DFT results

DFT-PBEsol run on La2Nb2O5S2 (space group I4/mmm), neutral Nb vacancy, 33-atom cell, from the pure elements finished: ΔEf = 1.48 eV
DFT (r2SCAN) run on trigonal Ag-Cu-In compound Ag₂Cu₃In (space group P3m1, trigonal), neutral Cu vacancy defect (site 3 of 6), 48 atoms per supercell, pure elements as reference finished: ΔEf = 0.46 eV
DFT (LDA) run on tetragonal Ir-Ni compound IrNi₃ (space group P4/mmm, tetragonal) finished: electronic DOS in a window of about ±0.2 eV centered on the Fermi energy = 1.817 states/eV per atom, average vF = 2.047 10⁵ m/s, electron spin polarization in an energy window around EF = -17.75 %, highest spin magnetic moment among all atomic sites = 0.480 Bohr magnetons
r2SCAN+SOC run on rhombohedral Sr-Ag-Zn compound SrAg₂Zn (space group R3̄m, rhombohedral) finished: mean atomic volume = 24.2 Å^3/atom
DFT (r2SCAN) run on rhombohedral SiO₂ (space group R3̄, rhombohedral), substitutional Ga on the Si site, 1 of 12 replaced finished: total spin moment per cell = 1 Bohr magnetons, highest spin magnetic moment among all atomic sites = 0.312 Bohr magnetons
DFT (r2SCAN) run on tetragonal dysprosium nickel silicide (DyNi₂Si₂) (space group I4/mmm, tetragonal), (100) slab, slab thickness = 3.9 Å (remark: doubtful: the cell isn't fully relaxed) finished: work function φ = 4.16 eV
DFT-PBEsol run on triclinic lead cadmium telluride (Pb₂Cd₅Te₇) (space group P1, triclinic), neutral Cd vacancy defect (site 1 of 5), 28 atoms per supercell, pure elements as reference finished: ΔEf = 1.86 eV
hybrid DFT (HSE06) run on tetragonal Zn-Al compound Zn₃Al(110) surface (space group P4/mmm, tetragonal), slab thickness = 7.8 Å finished: electronic DOS in a window of about ±0.2 eV centered on the Fermi energy = 0.352 states/eV per atom
HSE03 run on monoclinic cobalt ruthenium phosphide (CoRuP₂) (space group P2₁/m, monoclinic), neutral P-on-Co antisite defect, supercell of 32 atoms finished: electronic DOS in a window of about ±0.4 eV centered on the Fermi energy = 0.231 states/eV per atom
hybrid DFT (HSE06) run on Ir2CuZn5 (space group I4/mmm), neutral Ir-on-Cu antisite, 32-atom cell finished: electronic DOS in a window of about ±0.4 eV centered on the Fermi energy = 0.243 states/eV per atom
EAM (force field) run on tetragonal Ta-W-Pt compound Ta₅WPt₂ (space group P4̄m2, tetragonal) finished: bulk modulus B = 198 GPa
DFT-PBEsol run on tetragonal zirconium nickel arsenide (ZrNi₅As) (space group P4/mmm, tetragonal), substitutional Ga on the As site, 1 of 4 replaced finished: substitution energy E_sub = 0.21 eV
DFT (r2SCAN) run on tetragonal Ti-Nb-Ru compound Ti₄NbRu₅(110) surface (space group P4/mmm, tetragonal), slab thickness = 4.3 Å finished: electronic DOS in a window of about ±0.2 eV centered on the Fermi energy = 0.649 states/eV per atom
hybrid DFT (HSE06) run on hexagonal Sc₂AsTe(112̄0) surface (space group P6₃/mmc, hexagonal), slab thickness = 7.8 Å (remark: doubtful: it includes the strain energy of another functional's geometry) finished: E_surf = 1.08 J m-2
HSE06+D3 run on La2Bi2O4IBr3 (space group I4mm) finished: theoretical electronic band gap = 3.05 eV
hybrid DFT (HSE06) run on cubic Mn-Fe-Sn compound Mn₂FeSn(110) surface (space group F4̄3m, cubic), slab thickness = 8.4 Å (remark: doubtful: it includes the strain energy of another functional's geometry) finished: E_surf = 0.36 J m-2
OFR2 run on FeSi-type PdAl, substitutional W on the Pd site, 1 of 16 replaced finished: substitution energy E_sub = 3.38 eV
DFT (r2SCAN) run on orthorhombic Ba-Pd-Ag compound Ba₆PdAg₅(010) surface (space group Cmmm, orthorhombic), slab thickness = 16.7 Å finished: theoretical electronic band gap = 0.00 eV
DFT (r2SCAN) run on orthorhombic gold gallium selenide (AuGaSe₂) (space group Pna2₁, orthorhombic), (010) slab, slab thickness = 8.5 Å finished: E_surf = 0.16 J m-2
DFT (r2SCAN) run on tetragonal Sc-Co-Ga compound Sc₅Co₄Ga(101) surface (space group P4/mmm, tetragonal), slab thickness = 9.2 Å finished: total magnetic moment per atom = 0.18 μ_B/atom
rev-vdW-DF2 run on Ga4TeSe3 (space group P63mc), Ge substituting for Ga (site 1 of 4), 4.17% Ge (remark: doubtful) finished: total spin moment per cell = 0.249 Bohr magnetons, highest spin magnetic moment among all atomic sites = 0.037 Bohr magnetons
hybrid DFT (HSE06) run on MgScTaO5 (space group Amm2), N substituting for O (site 2 of 6), 1 in 30 finished: unit-cell parameter a = 10.23 Å, cell length b = 3.885 Å, c-axis lattice parameter = 10.18 Å, average bond length at the dopant site (4 nearest neighbors) = 2.215 Å, change in average atomic volume = 0.498 %
DFT (r2SCAN) run on delafossite YCuO₂(101̄0) surface (space group R3̄m, rhombohedral), slab thickness = 7.1 Å finished: work function φ = 4.54 eV
DFT-PBEsol run on rhombohedral titanium chromium carbide (TiCrC) (space group R3m, rhombohedral), (112̄0) slab, slab thickness = 8.9 Å finished: work function φ = 3.40 eV
hybrid DFT (HSE06) run on pyrite-type PdN2 (space group Pa-3), neutral N vacancy, 48-atom cell, Pd-rich (remark: doubtful: it includes the strain energy of another functional's geometry) finished: ΔEf = 3.21 eV
r2SCAN+SOC run on monoclinic titanium selenide (Ti₂Se) (space group C2/m, monoclinic), (001) slab, slab thickness = 9.1 Å finished: theoretical electronic band gap = 0.00 eV
PET-OMAD-S (machine-learned potential) run on orthorhombic Zr-Ir-Ga compound ZrIrGa₂ (space group Cmcm, orthorhombic) finished: lowest zone-centre optic mode frequency (negative when imaginary) = 85.16 cm-1
DFT (r2SCAN) run on IrPdGe2 (space group Pmn21) finished: electronic DOS in a window of about ±0.4 eV centered on the Fermi energy = 0.212 states/eV per atom, Voigt–Reuss–Hill shear modulus = 80.73 GPa, Young's modulus (Voigt–Reuss–Hill average) = 208.9 GPa, Hill-averaged Poisson ratio = 0.294, polycrystalline P-wave velocity = 4.868 km s⁻¹, polycrystalline transverse sound velocity = 2.629 km s⁻¹
r2SCAN+rVV10 run on SrMgNiGa (space group R3m), neutral Ga-on-Ni antisite, 32-atom cell, from the pure elements finished: ΔEf = -0.36 eV
rev-vdW-DF2 run on monoclinic yttrium scandium aluminum nitride (YSc₄AlN₆) (space group Pm, monoclinic), neutral Y-on-Sc antisite defect (site 1 of 4), 24 atoms per supercell, pure elements as reference (remark: doubtful: it includes the strain energy of another functional's geometry) finished: ΔEf = 1.27 eV
SG4 run on orthorhombic Pt-Cu-Zn compound PtCu₅Zn₆(001) surface (space group Immm, orthorhombic), slab thickness = 17.2 Å finished: work function φ = 4.44 eV
DFT (LDA) run on tetragonal Au-Ag-In compound Au₉AgIn₂ (space group P4/mmm, tetragonal) finished: electronic DOS in a window of about ±0.4 eV centered on the Fermi energy = 0.315 states/eV per atom